At the r2SCAN+rVV10 level, C10H18BaN2O18 [No. 12] shows a formation energy of -1.04 eV per atom.